Computed values

splitting of an adsorbed H2O2 molecule into 2 OH adspecies on Mo(110) | harmonic transition-state theory on r2SCAN+rVV10//rev-vdW-DF2 (remark: the same calculation in rev-vdW-DF2 missed its lab check on barriers; no saddle, as the path falls straight to the products; a reactant or product has no intact minimum) | lg(k_rev/s⁻¹) at 300 °C, site-normalised, unit coverages -36.2